Relaxed structures from a DFT study of W on Hf's site near the interface of monoclinic HfO2(001) on amorphous SiO2

They can include metastable forms and reference structures, such as a clean host or a free molecule. Learned potentials proposed many of the starting structures, and made any amorphous part.

A periodic cell (Hf49O178Si39W, charge -3, net moment 3 μB), relaxed in r2SCAN:
267
Lattice="11.4649 0 0 0.1224 11.5557 0 0 0 26.6217" pbc="T T T"
O 0.961 6.584 0.015
O 3.476 11.172 0.038
O 10.56 1.801 0.08
O 0.576 3.985 0.09
O 8.015 8.863 0.142
O 2.99 8.311 0.16
O 6.243 4.121 0.268
O 2.81 2.155 0.525
O 9.732 5.255 0.521
O 0.713 9.202 0.506
W 4.113 6.495 0.568
O 7.503 0.199 0.688
Hf 5.715 11.349 0.714
Hf 10.013 8.972 0.959
Hf 0.837 2.18 1.234
Hf 7.838 4.476 1.234
Hf 9.186 0.77 1.401
Hf 4.787 3.19 1.373
O 3.47 4.739 1.618
Hf 0.2 5.556 1.578
Hf 6.715 7.856 1.595
Hf 2.472 9.961 1.551
O 1.227 0.239 1.765
O 8.394 2.671 1.795
O 5.826 9.666 1.868
O 10.661 7.329 1.978
O 5.437 6.263 2.067
O 5.548 1.433 2.389
O 7.917 6.16 2.415
O 10.171 10.668 2.39
O 0.938 3.712 2.562
O 10.858 1.713 2.74
O 3.305 8.47 2.738
O 8.636 8.679 2.683
O 3.909 11.016 2.731
O 6.378 3.964 2.796
O 1.617 6.258 2.888
O 3.611 2.837 3.235
O 10.366 5.099 3.243
O 8.245 0.579 3.31
O 1.219 9.7 3.252
Hf 2.66 4.616 3.588
Hf 0.377 11.513 3.616
Hf 7.175 2.276 3.677
Hf 9.485 6.968 3.659
O 6.196 7.801 3.752
Hf 4.889 9.342 3.752
Hf 4.018 1.034 4.001
Hf 6.229 5.778 3.975
Hf 8.69 10.28 4.049
Hf 10.896 3.351 4.133
Hf 1.817 7.915 4.125
O 1.966 0.786 4.404
O 6.678 10.245 4.404
O 8.891 3.037 4.502
O 4.296 5.392 4.482
O 11.227 7.588 4.559
O 10.567 10.547 5.048
O 5.886 1.317 5.058
O 1.345 3.644 5.102
O 8.219 5.923 5.08
O 3.699 8.223 5.231
O 11.177 1.47 5.346
O 6.608 3.75 5.365
O 8.939 8.404 5.358
O 4.376 10.719 5.353
O 2.062 6.111 5.457
O 3.619 2.037 5.919
O 1.384 8.999 5.922
O 10.519 4.386 5.959
O 8.319 11.281 5.964
O 5.954 6.532 6.061
Hf 1.621 1.748 6.249
Hf 8.473 4.09 6.27
Hf 10.86 8.633 6.291
Hf 6.315 10.996 6.263
Hf 3.944 6.359 6.363
Hf 9.93 0.431 6.678
Hf 5.338 2.761 6.684
Hf 0.792 5.071 6.747
Hf 7.678 7.334 6.695
Hf 3.13 9.651 6.728
O 8.978 2.254 7.123
O 4.357 4.518 7.149
O 6.685 9.115 7.056
O 2.153 11.456 7.053
O 11.321 6.865 7.227
O 10.898 10.296 7.647
O 6.235 1.072 7.667
O 1.668 3.366 7.723
O 8.584 5.677 7.748
O 4.011 7.961 7.806
O 4.795 10.54 7.939
O 0.116 1.309 7.961
O 7.026 3.654 7.981
O 9.354 8.215 8.021
O 2.454 5.929 8.061
O 8.853 0.105 8.535
O 2.016 9.308 8.516
O 4.296 2.434 8.565
O 11.161 4.719 8.629
O 6.673 7.045 8.68
Hf 7.929 1.891 8.863
Hf 5.682 8.813 8.905
Hf 1.099 11.121 8.853
Hf 3.327 4.208 8.952
Hf 10.237 6.532 9.02
Hf 4.722 0.603 9.267
Hf 0.174 2.907 9.349
Hf 9.396 9.847 9.316
Hf 7.118 5.217 9.381
Hf 2.504 7.561 9.43
O 2.722 0.248 9.688
O 7.406 9.553 9.709
O 9.65 2.454 9.878
O 5.11 4.913 9.855
O 0.527 7.135 9.908
O 6.603 0.841 10.25
O 11.264 10.124 10.207
O 2.03 3.169 10.32
O 8.961 5.39 10.39
O 4.433 7.736 10.412
O 7.335 3.304 10.52
O 5.148 10.229 10.509
O 0.471 0.996 10.551
O 2.829 5.596 10.633
O 9.685 7.919 10.743
O 4.333 1.604 11.097
O 2.11 8.867 11.111
O 8.973 10.965 11.136
O 11.259 3.891 11.265
Hf 2.327 1.207 11.52
Hf 9.219 3.658 11.56
Hf 4.725 5.938 11.595
O 6.725 6.141 11.551
Hf 7.066 10.47 11.573
Hf 0.115 8.276 11.683
Hf 6.147 2.206 11.767
Hf 10.752 11.546 11.81
Hf 3.85 9.479 11.885
Hf 1.569 4.589 12.01
Hf 8.42 7.052 12.369
O 7.544 8.782 12.383
O 3.032 11.156 12.394
O 5.016 3.846 12.477
O 1.459 6.894 12.547
O 11.011 9.857 12.72
O 9.647 1.655 12.807
O 7.205 0.681 12.876
O 2.545 2.89 12.866
O 7.617 3.09 13.04
O 3.993 7.767 13.037
O 9.366 4.955 13.093
O 5.47 10.505 13.079
O 0.681 0.659 13.161
O 3.302 5.419 13.246
O 10.491 7.098 13.194
Si 4.013 3.101 13.535
Si 8.25 1.717 13.63
Si 2.71 6.899 13.565
O 4.766 1.59 13.654
O 0.503 4.803 13.662
Si 10.609 5.601 13.926
Si 5.024 0.028 14.234
O 1.583 9.795 14.265
O 8.059 6.959 14.383
Si 0.813 11.262 14.45
O 3.95 3.603 15.031
O 2.264 7.364 15.062
O 3.941 10.974 15.094
O 10.78 11.015 15.087
O 8.185 1.684 15.263
O 6.136 0.211 15.39
O 10.42 5.397 15.535
Si 1.572 8.755 15.52
O 8.912 9.142 15.625
O 1.525 0.376 15.702
Si 8.201 7.67 15.798
O 11.483 8.603 15.923
Si 10.338 9.764 16.026
Si 6.887 1.355 16.224
Si 2.888 11.064 16.295
O 5.972 2.69 16.465
Si 4.589 3.554 16.494
O 6.757 7.832 16.496
O 2.403 9.549 16.681
O 4.794 5.099 16.908
O 9.024 6.893 16.997
Si 10.253 5.853 17.068
O 3.448 2.894 17.422
O 10.296 10.292 17.54
O 3.392 0.248 17.579
O 0.133 6.586 17.595
O 7.239 0.745 17.682
O 4.531 7.684 17.667
Si 6.032 8.312 17.841
O 6.258 9.907 17.899
Si 4.167 6.13 17.995
O 2.581 5.951 18.121
O 10.019 4.664 18.193
Si 3.04 1.639 18.338
O 1.468 1.644 18.684
Si 7.028 11.075 18.718
Si 1.182 6.371 18.795
Si 10.07 10.548 19.105
O 6.533 7.749 19.289
O 4.868 5.721 19.386
O 8.461 10.63 19.359
O 10.704 0.359 19.5
O 3.964 1.745 19.638
O 1.36 7.725 19.637
Si 10.679 4.371 19.681
O 0.61 5.198 19.747
Si 0.371 1.447 19.867
O 5.982 11.453 19.885
O 11.023 2.828 19.974
O 10.76 9.359 19.968
Si 6.038 6.489 20.193
O 7.307 5.527 20.376
O 1.824 10.146 20.45
Si 0.759 8.914 20.536
Si 4.817 0.849 20.674
O 9.716 4.828 20.887
O 1.185 1.006 21.215
O 3.69 0.023 21.525
O 5.774 1.839 21.482
Si 8.282 5.055 21.582
O 5.391 6.866 21.63
Si 2.214 11.245 21.601
O 5.078 4.268 22.11
O 0.637 8.462 22.08
O 7.655 3.658 22.161
Si 6.149 3.087 22.429
O 8.372 6.232 22.696
Si 5 5.763 22.782
O 1.786 10.593 23.028
O 3.647 6.056 23.535
Si 0.838 9.301 23.467
O 6.026 2.471 23.917
O 6.158 5.745 23.897
Si 7.492 6.606 24.046
O 10.861 9.799 23.955
O 7.214 8.17 24.232
O 10.18 0.684 24.315
O 11.442 2.937 24.407
O 1.865 4.76 24.548
O 8.352 10.375 24.523
O 3.561 1.403 24.613
O 1.467 8.389 24.623
O 10.76 5.398 24.735
Si 9.874 10.742 24.818
Si 4.809 2.425 24.975
Si 3.338 5.343 25.047
O 4.189 3.89 25.098
Si 0.458 4.337 25.112
Si 11.18 1.57 25.192
O 8.248 5.973 25.318
Si 7.318 9.38 25.343
O 1.168 0.917 25.629
O 6.021 10.266 25.683
Si 9.797 6.176 25.777
O 10.141 7.721 25.942
Si 2.785 0.97 25.982
Si 1.48 8.046 26.227
O 5.262 1.774 26.404
O 10.083 10.746 26.424
O 5.704 7.542 26.581

A periodic cell (Hf49O178Si39W, charge -2), relaxed in r2SCAN:
267
Lattice="11.4649 0 0 0.1224 11.5557 0 0 0 26.6217" pbc="T T T"
O 0.972 6.558 0.03
O 3.456 11.148 0.031
O 10.548 1.789 0.085
O 0.568 3.974 0.089
O 7.979 8.791 0.142
O 2.974 8.227 0.203
O 6.298 4.102 0.252
O 2.818 2.142 0.534
O 9.74 5.26 0.52
W 4.135 6.503 0.518
O 0.725 9.188 0.507
O 7.485 0.155 0.726
Hf 5.692 11.332 0.741
Hf 10.012 8.96 0.967
Hf 0.835 2.174 1.229
Hf 7.873 4.458 1.246
Hf 4.819 3.199 1.326
Hf 9.179 0.751 1.405
O 3.546 4.861 1.436
Hf 0.196 5.542 1.585
Hf 2.453 9.975 1.573
Hf 6.753 7.841 1.67
O 1.219 0.235 1.767
O 8.404 2.654 1.797
O 5.821 9.611 1.861
O 10.67 7.33 1.99
O 5.465 6.285 2.084
O 5.548 1.46 2.374
O 7.932 6.159 2.42
O 10.166 10.655 2.4
O 0.964 3.72 2.555
O 10.86 1.719 2.738
O 8.615 8.668 2.677
O 3.951 11.04 2.698
O 6.39 3.971 2.785
O 3.291 8.512 2.761
O 1.645 6.255 2.878
O 3.62 2.913 3.174
O 10.37 5.095 3.243
O 8.256 0.586 3.322
O 1.206 9.712 3.263
Hf 0.372 11.527 3.63
Hf 7.18 2.281 3.681
Hf 2.614 4.632 3.668
Hf 9.499 6.967 3.68
O 6.228 7.81 3.767
Hf 4.888 9.352 3.765
Hf 4.015 1.083 3.972
Hf 6.24 5.764 4
Hf 10.89 3.345 4.139
Hf 1.82 7.926 4.135
Hf 8.69 10.286 4.063
O 1.973 0.815 4.377
O 6.675 10.262 4.389
O 8.893 3.047 4.499
O 4.297 5.399 4.464
O 11.237 7.581 4.564
O 5.877 1.332 5.041
O 1.35 3.662 5.094
O 8.227 5.928 5.082
O 10.57 10.558 5.054
O 3.71 8.225 5.232
O 11.189 1.478 5.346
O 4.369 10.736 5.337
O 6.612 3.765 5.358
O 2.074 6.095 5.441
O 8.95 8.409 5.353
O 3.616 2.075 5.879
O 1.391 8.996 5.923
O 10.524 4.381 5.961
O 8.316 11.281 5.962
O 5.958 6.527 6.06
Hf 1.629 1.746 6.258
Hf 8.476 4.093 6.285
Hf 10.862 8.638 6.304
Hf 6.309 11.004 6.262
Hf 3.951 6.367 6.374
Hf 9.929 0.435 6.688
Hf 5.339 2.771 6.682
Hf 7.681 7.342 6.703
Hf 3.137 9.659 6.733
Hf 0.785 5.079 6.768
O 6.68 9.12 7.041
O 2.159 11.464 7.041
O 8.976 2.256 7.116
O 4.359 4.525 7.142
O 11.326 6.872 7.229
O 10.902 10.297 7.646
O 6.232 1.077 7.653
O 1.665 3.367 7.712
O 8.587 5.68 7.746
O 4.013 7.963 7.802
O 4.795 10.544 7.93
O 0.118 1.308 7.958
O 7.026 3.658 7.977
O 9.355 8.219 8.014
O 2.455 5.932 8.054
O 8.856 0.11 8.53
O 4.286 2.435 8.543
O 2.022 9.316 8.512
O 11.165 4.727 8.629
O 6.678 7.053 8.672
Hf 7.928 1.895 8.868
Hf 5.683 8.819 8.909
Hf 1.1 11.126 8.861
Hf 3.329 4.214 8.956
Hf 10.234 6.538 9.033
Hf 4.718 0.609 9.266
Hf 9.397 9.85 9.323
Hf 0.172 2.909 9.354
Hf 7.117 5.224 9.39
Hf 2.504 7.568 9.438
O 2.72 0.258 9.678
O 7.405 9.562 9.7
O 5.108 4.914 9.849
O 9.649 2.459 9.869
O 0.529 7.136 9.907
O 6.602 0.85 10.241
O 11.269 10.132 10.205
O 2.031 3.178 10.311
O 8.966 5.392 10.385
O 4.439 7.743 10.404
O 7.336 3.309 10.518
O 5.146 10.237 10.503
O 0.471 1.002 10.55
O 2.832 5.605 10.631
O 9.686 7.927 10.733
O 4.331 1.615 11.085
O 2.114 8.865 11.108
O 8.974 10.969 11.131
O 11.259 3.887 11.262
Hf 2.327 1.214 11.523
O 6.727 6.14 11.536
Hf 9.219 3.657 11.565
Hf 4.723 5.94 11.601
Hf 7.065 10.478 11.573
Hf 0.115 8.277 11.688
Hf 6.144 2.212 11.769
Hf 10.753 11.55 11.816
Hf 3.856 9.481 11.886
Hf 1.567 4.595 12.013
Hf 8.415 7.055 12.377
O 7.535 8.784 12.371
O 3.029 11.157 12.378
O 5.016 3.855 12.473
O 1.461 6.895 12.548
O 11.003 9.856 12.715
O 9.644 1.662 12.8
O 7.206 0.685 12.87
O 2.546 2.897 12.862
O 7.615 3.092 13.039
O 4 7.755 13.022
O 9.361 4.96 13.089
O 5.466 10.514 13.074
O 0.681 0.66 13.161
O 3.299 5.415 13.246
O 10.487 7.099 13.187
Si 4.013 3.112 13.537
O 4.768 1.599 13.64
Si 8.249 1.721 13.631
Si 2.713 6.898 13.566
O 0.496 4.804 13.655
Si 10.604 5.603 13.926
Si 5.024 0.038 14.233
O 1.584 9.801 14.261
O 8.048 6.963 14.379
Si 0.812 11.268 14.457
O 3.952 3.604 15.035
O 2.275 7.372 15.059
O 3.935 10.99 15.086
O 10.779 11.012 15.087
O 8.187 1.685 15.261
O 6.137 0.219 15.385
O 10.417 5.401 15.531
Si 1.577 8.762 15.517
O 8.914 9.134 15.62
O 1.522 0.383 15.706
Si 8.193 7.669 15.8
O 11.488 8.6 15.915
Si 10.339 9.757 16.024
Si 6.888 1.36 16.226
Si 2.889 11.074 16.296
O 5.976 2.696 16.465
Si 4.593 3.559 16.5
O 6.749 7.836 16.496
O 2.407 9.556 16.677
O 4.796 5.104 16.914
O 9.01 6.883 16.994
Si 10.244 5.849 17.068
O 3.453 2.901 17.429
O 10.296 10.275 17.541
O 3.397 0.255 17.578
O 0.117 6.59 17.601
O 7.239 0.746 17.682
O 4.523 7.688 17.666
Si 6.023 8.316 17.841
O 6.254 9.91 17.898
Si 4.157 6.135 17.994
O 2.57 5.953 18.108
O 10.014 4.653 18.186
Si 3.042 1.643 18.341
O 1.47 1.646 18.687
Si 7.029 11.074 18.718
Si 1.173 6.366 18.792
Si 10.069 10.54 19.104
O 6.52 7.754 19.294
O 4.845 5.732 19.395
O 8.461 10.627 19.358
O 10.709 0.35 19.493
O 3.962 1.744 19.645
O 1.355 7.713 19.645
Si 10.675 4.36 19.673
O 0.606 5.187 19.741
Si 0.37 1.441 19.866
O 5.985 11.453 19.888
O 11.016 2.819 19.977
O 10.757 9.354 19.977
Si 6.022 6.496 20.194
O 7.29 5.53 20.378
Si 0.756 8.905 20.538
O 1.825 10.134 20.457
Si 4.815 0.843 20.674
O 9.707 4.821 20.876
O 1.181 0.997 21.216
O 3.689 0.017 21.529
O 5.768 1.832 21.492
Si 8.277 5.054 21.57
O 5.384 6.863 21.643
Si 2.214 11.239 21.6
O 5.054 4.262 22.123
O 0.636 8.453 22.087
O 7.641 3.666 22.164
Si 6.138 3.087 22.426
O 8.382 6.234 22.688
Si 5.006 5.757 22.789
O 1.787 10.589 23.035
Si 0.847 9.293 23.467
O 3.673 6.06 23.582
O 6.012 2.481 23.921
O 6.174 5.723 23.896
Si 7.501 6.597 24.029
O 10.872 9.779 23.979
O 7.176 8.153 24.248
O 10.175 0.667 24.323
O 11.416 2.932 24.408
O 1.868 4.729 24.547
O 8.355 10.355 24.533
O 3.557 1.387 24.618
O 1.485 8.379 24.627
O 10.769 5.404 24.736
Si 9.88 10.724 24.824
Si 4.801 2.41 24.975
Si 0.452 4.325 25.108
Si 3.327 5.327 25.059
Si 11.165 1.566 25.195
O 4.169 3.866 25.17
O 8.255 5.994 25.32
Si 7.321 9.37 25.342
O 1.158 0.928 25.645
O 6.011 10.219 25.718
Si 9.804 6.18 25.774
Si 2.777 0.959 25.985
O 10.163 7.723 25.95
Si 1.467 8.022 26.221
O 5.27 1.753 26.403
O 10.066 10.726 26.436
O 5.587 7.424 26.578

A periodic cell (Hf49O178Si39W, charge -4, net moment 2 μB), relaxed in r2SCAN:
267
Lattice="11.4649 0 0 0.1224 11.5557 0 0 0 26.6217" pbc="T T T"
O 0.956 6.588 0.014
O 3.478 11.177 0.039
O 10.569 1.798 0.083
O 0.571 3.991 0.096
O 8.014 8.867 0.142
O 2.989 8.315 0.161
O 6.242 4.132 0.264
O 2.799 2.161 0.514
O 9.726 5.263 0.519
O 0.711 9.206 0.512
W 4.115 6.499 0.566
O 7.502 0.203 0.693
Hf 5.712 11.358 0.73
Hf 10.009 8.979 0.968
Hf 0.837 2.188 1.247
Hf 7.834 4.484 1.238
Hf 9.184 0.778 1.411
Hf 4.789 3.202 1.384
O 3.469 4.745 1.615
Hf 0.198 5.564 1.588
Hf 6.714 7.861 1.602
Hf 2.471 9.971 1.561
O 1.226 0.249 1.766
O 8.395 2.679 1.788
O 5.825 9.672 1.868
O 10.656 7.334 1.976
O 5.44 6.268 2.062
O 5.547 1.439 2.387
O 7.917 6.167 2.417
O 10.168 10.674 2.389
O 0.936 3.72 2.567
O 10.855 1.72 2.744
O 3.304 8.48 2.739
O 8.632 8.686 2.685
O 3.911 11.026 2.729
O 6.374 3.969 2.792
O 1.617 6.268 2.885
O 3.611 2.849 3.236
O 10.368 5.11 3.248
O 8.248 0.59 3.316
O 1.22 9.713 3.256
Hf 2.655 4.628 3.603
Hf 0.374 11.524 3.63
Hf 7.174 2.286 3.687
Hf 9.482 6.978 3.672
O 6.191 7.808 3.75
Hf 4.888 9.352 3.761
Hf 4.014 1.044 4.011
Hf 6.233 5.784 3.987
Hf 10.894 3.359 4.146
Hf 1.817 7.926 4.134
Hf 8.686 10.287 4.062
O 1.963 0.798 4.401
O 6.674 10.258 4.402
O 8.889 3.051 4.495
O 4.296 5.407 4.472
O 11.226 7.603 4.554
O 10.566 10.562 5.048
O 5.888 1.328 5.056
O 1.347 3.657 5.1
O 8.219 5.934 5.08
O 3.7 8.237 5.23
O 11.177 1.482 5.35
O 6.606 3.764 5.353
O 2.065 6.12 5.448
O 8.94 8.415 5.357
O 4.374 10.732 5.352
O 3.618 2.038 5.919
O 1.384 9.004 5.925
O 10.518 4.384 5.968
O 8.318 11.273 5.975
O 5.953 6.537 6.056
Hf 1.619 1.757 6.263
Hf 8.467 4.086 6.287
Hf 10.856 8.644 6.302
Hf 6.31 11.005 6.277
Hf 3.943 6.369 6.37
Hf 9.92 0.451 6.698
Hf 5.343 2.772 6.692
Hf 7.675 7.344 6.707
Hf 3.13 9.662 6.739
Hf 0.789 5.087 6.757
O 6.68 9.125 7.044
O 2.149 11.463 7.048
O 8.952 2.248 7.108
O 4.344 4.522 7.126
O 11.318 6.877 7.218
O 6.23 1.076 7.665
O 1.666 3.376 7.716
O 8.589 5.679 7.745
O 10.898 10.302 7.652
O 4.01 7.969 7.802
O 4.794 10.545 7.94
O 0.12 1.318 7.962
O 7.018 3.662 7.96
O 9.354 8.224 8.018
O 2.454 5.941 8.052
O 2.018 9.319 8.519
O 8.874 0.129 8.56
O 4.298 2.451 8.561
O 11.188 4.751 8.635
O 6.677 7.072 8.662
Hf 7.914 1.903 8.909
Hf 5.682 8.824 8.913
Hf 1.097 11.133 8.863
Hf 3.33 4.222 8.954
Hf 10.23 6.54 9.037
Hf 4.731 0.62 9.277
Hf 9.404 9.854 9.328
Hf 0.183 2.928 9.358
Hf 7.131 5.233 9.382
Hf 2.505 7.567 9.436
O 2.723 0.253 9.679
O 7.414 9.566 9.698
O 9.654 2.553 9.785
O 5.083 4.974 9.812
O 0.526 7.152 9.905
O 6.607 0.806 10.238
O 11.279 10.131 10.217
O 2.058 3.167 10.316
O 8.961 5.447 10.411
O 4.427 7.749 10.407
O 7.239 3.423 10.487
O 5.155 10.226 10.516
O 0.469 1.005 10.558
O 2.804 5.606 10.634
O 9.694 7.948 10.735
O 4.361 1.586 11.099
O 2.113 8.861 11.118
O 8.991 10.952 11.15
O 11.27 3.846 11.272
Hf 2.357 1.207 11.511
O 6.707 6.15 11.531
Hf 9.159 3.561 11.551
Hf 4.72 5.921 11.587
Hf 7.08 10.457 11.586
Hf 0.12 8.275 11.688
Hf 6.234 2.193 11.773
Hf 10.764 11.548 11.831
Hf 3.862 9.469 11.886
Hf 1.559 4.565 12.01
Hf 8.433 7.007 12.321
O 7.552 8.752 12.357
O 3.036 11.145 12.385
O 5.041 3.856 12.453
O 1.451 6.899 12.566
O 11.032 9.856 12.738
O 7.24 0.618 12.934
O 9.68 1.636 12.87
O 2.57 2.878 12.865
O 3.997 7.753 13.037
O 7.59 3.071 13.147
O 9.337 4.933 13.069
O 5.474 10.481 13.094
O 0.701 0.653 13.178
O 3.295 5.406 13.244
O 10.482 7.074 13.177
Si 4.052 3.093 13.505
O 4.798 1.582 13.649
Si 2.714 6.886 13.563
Si 8.264 1.687 13.661
O 0.491 4.784 13.661
Si 10.581 5.565 13.895
Si 5.045 0.026 14.232
O 1.601 9.788 14.277
O 8.045 6.935 14.358
Si 0.822 11.252 14.458
O 3.997 3.598 15.007
O 2.285 7.351 15.071
O 3.946 10.988 15.09
O 10.793 10.999 15.105
O 8.212 1.641 15.303
O 6.129 0.199 15.421
O 10.399 5.369 15.516
Si 1.592 8.742 15.523
O 8.928 9.112 15.597
O 1.524 0.361 15.723
Si 8.197 7.648 15.763
O 11.504 8.589 15.934
Si 10.345 9.736 16.018
Si 6.899 1.341 16.238
Si 2.9 11.054 16.293
O 5.992 2.683 16.486
Si 4.607 3.541 16.476
O 6.759 7.837 16.479
O 2.427 9.534 16.685
O 4.795 5.085 16.911
Si 10.236 5.83 17.042
O 9.01 6.873 16.979
O 3.454 2.878 17.394
O 10.266 10.242 17.543
O 3.395 0.231 17.59
O 0.117 6.56 17.581
O 7.237 0.736 17.708
O 4.536 7.67 17.662
Si 6.038 8.298 17.829
O 6.259 9.892 17.915
Si 4.162 6.118 17.987
O 2.574 5.949 18.114
O 10.003 4.647 18.181
Si 3.047 1.634 18.323
O 1.475 1.653 18.677
Si 7.025 11.063 18.731
Si 1.167 6.356 18.779
Si 10.061 10.531 19.1
O 6.541 7.723 19.275
O 4.852 5.712 19.387
O 8.457 10.622 19.38
O 10.709 0.346 19.462
O 3.969 1.748 19.627
O 1.335 7.707 19.631
Si 10.665 4.357 19.665
O 0.601 5.178 19.733
Si 0.366 1.438 19.845
O 5.977 11.441 19.899
O 11.007 2.813 19.962
O 10.753 9.357 19.985
Si 6.031 6.475 20.184
O 7.295 5.505 20.371
O 1.825 10.127 20.445
Si 0.753 8.9 20.537
Si 4.811 0.849 20.669
O 9.708 4.818 20.878
O 1.17 0.99 21.198
O 3.677 0.027 21.516
O 5.766 1.838 21.484
Si 8.276 5.048 21.577
O 5.391 6.863 21.622
Si 2.205 11.236 21.59
O 5.078 4.268 22.111
O 0.638 8.451 22.083
O 7.653 3.652 22.165
Si 6.145 3.084 22.433
O 8.364 6.234 22.682
Si 4.998 5.765 22.779
O 1.78 10.589 23.019
O 3.644 6.059 23.527
Si 0.832 9.3 23.468
O 6.025 2.468 23.919
O 6.157 5.753 23.893
O 10.854 9.805 23.943
Si 7.492 6.614 24.039
O 7.211 8.178 24.229
O 10.176 0.689 24.316
O 11.447 2.937 24.415
O 8.349 10.378 24.523
O 3.562 1.405 24.614
O 1.863 4.766 24.551
O 1.462 8.396 24.627
O 10.759 5.399 24.736
Si 9.87 10.744 24.818
Si 4.806 2.43 24.979
Si 3.337 5.349 25.047
O 4.189 3.897 25.078
Si 0.457 4.34 25.12
Si 11.184 1.567 25.195
O 8.253 5.979 25.305
Si 7.312 9.386 25.348
O 1.169 0.898 25.608
O 6.02 10.277 25.687
Si 9.798 6.184 25.778
O 10.14 7.73 25.938
Si 2.78 0.97 25.981
Si 1.477 8.051 26.235
O 5.259 1.786 26.409
O 10.084 10.745 26.42
O 5.707 7.55 26.58
